MACE-MPA-0 (machine-learned potential) gives tetragonal Ir2 La1 Sc1 Ti1 (space group #119) a stiffness matrix element C44 of 15.72 GPa, a VRH Poisson's ratio of 0.406, a longitudinal wave speed cL in a polycrystal of 3.821 km/s, a polycrystalline shear wave velocity of 1.517 km/s and a Debye temperature from elastic constants of 184.6 K.
PBEsol+SOC predicts that the (010) surface of Cs4RhO4 (space group C2/m) (9.9 Å film) (remark: doubtful: it includes the strain energy of another functional's geometry) has an E_surf of 0.43 J m-2.
SevenNet-0 (machine-learned potential) predicts that neutral V(Al) in tetragonal Al1 Ge2 Ni9 (space group #123) (vs. pure elements, 48 atoms/cell) has an energy of formation of 3.15 eV.
PET-OMAD-S (machine-learned potential) predicts that Cd(Al) in monoclinic Ag2 Al2 Zn3 (space group #12) (site fraction 1/8) has a substitution energy E_sub of 0.08 eV.